First-principles data

Compound  Space group  Case  Method  Remark  Result
TlCsTe  P3m1, no. 156  (11-20) slab, 12.4 Å film  TASK  -  calculated band gap 2.33 eV
Mo2W3Ta2  C2/m, no. 12  neutral V(W) (8-fold site), 28-atom cell  HISS  -  DOS within ~0.4 eV of E_F 0.452 states/eV per atom
Cs2NiCl5  I4mm  -  HSE06 hybrid DFT  -  incompressibility 10 GPa
Ti2NbCo3  Imma  -  HSEsol  -  DOS within ~0.4 eV of E_F 0.362 states/eV per atom
Pb7SSe4Te2  I4mm, no. 107  neutral V(Se) (site 4 of 4), 28-atom cell  DFT (PBEsol)  doubtful  net μ_spin per cell 0.167 Bohr magnetons; largest local magnetic moment (spin contribution) 0.050 Bohr magnetons
Tl2SeBr6  I4/m, no. 87  (101) slab, 5.9 Å film  DFT (PBEsol)  -  calculated band gap 1.85 eV
BaCuBi  I41md  (110) surface, 8.3 Å film  DFT (PBEsol)  -  electron affinity (EA) 3.25 eV
La3SeO3  R-3, no. 148  -  DFT (PBEsol)  -  incompressibility 85 GPa
Mo4TaS6Se4  Cm, no. 8  Bi(Se) (site 2 of 4), 1 in 8  HSE06+D3(BJ)  -  substitutional energy 2.13 eV
Hg2CdSe3  Cc, no. 9  -  HSE06 hybrid DFT  -  calculated band gap 0.37 eV
GaCuU  P63/mmc, no. 194  (10-10) slab, 4.0 Å film  HSE06 hybrid DFT  -  calculated band gap 0.00 eV
HgCd2SeTe2  Cmc21, no. 36  -  HSE06 hybrid DFT  -  calculated largest spacing between adjacent energy levels near the Fermi level 0.960 eV; calculated ε(lowest unoccupied) − ε(highest occupied) 0.960 eV
W2TiMoSe8  Cm  Nb substituting for W (site 2 of 2), 1 in 4  PET-MAD-S 1.6 (machine-learned potential)  doubtful: it includes the strain energy of another functional's geometry  substitutional energy -1.22 eV
SrLaCuTe3  P-1  neutral Cu-on-La antisite, 36-atom cell, from the pure elements  WC  doubtful: it includes the strain energy of another functional's geometry  formation energy 5.78 eV
WIr3  -  (100) film, about 9 Å thick ({0001} on the underlying hexagonal axes)  HISS  -  DOS within ~0.2 eV of E_F 0.436 states/eV per atom
Ga5Zn2Ag4  C2/m, no. 12  (001) slab, 12.6 Å film  MACE-MPA-0 (machine-learned potential)  -  specific surface energy 0.71 J/m²
Pd13Ni2  P-1  neutral Pd-on-Ni antisite, 30-atom cell, Ni-rich  DFT (PBEsol)  -  formation energy -0.14 eV
Ba4ScBi3O12  Im-3m  neutral Sc-on-Bi antisite, 40-atom cell  DFT (PBEsol)  -  DOS within ~0.4 eV of E_F 0.092 states/eV per atom
Zn2Cu4Y3  C2/m, no. 12  (110) slab, 11.6 Å film  BEEF-vdW  -  DOS within ~0.2 eV of E_F 0.778 states/eV per atom
Cu2Ga2TeS3  C2  -  DFT (PBEsol)  -  volume 20.2 A^3/atom
AuRu2La5  Fmmm, no. 69  neutral Au(Ru), 32-atom cell  v2-sregTM  -  DOS within ~0.4 eV of E_F 1.006 states/eV per atom
MnP-type ZrTe  -  (110) slab, 10.0 Å film  v2-sregTM  -  DOS within ~0.2 eV of E_F 0.797 states/eV per atom
ZrHf4STe9  Cm, no. 8  -  r²SCAN+D3(BJ)-ATM  -  volume 30.5 A^3/atom
VFe2Pt3  -  (110) film, about 8 Å thick ({110} on the underlying tetragonal axes), with Os for the outermost Fe  DFT (PBEsol)  doubtful  DOS within ~0.2 eV of E_F 1.164 states/eV per atom; spin polarization near the Fermi level -4.48 %; largest local magnetic moment (spin contribution) 2.649 Bohr magnetons